First-principles data

r²SCAN gives Mn on the Co site at the Σ3 (112)[11̄0] symmetric tilt GB in CaF₂-type CoSi₂ (0.96 solute atoms per nm²) a shortest Mn-Si distance of 2.38 Å, a Bader charge of the Mn solute of 0.07 e, an expansion normal to the boundary, relative to the clean one of 0.02 Å and a magnetic moment of the Mn solute of 2.13 μB.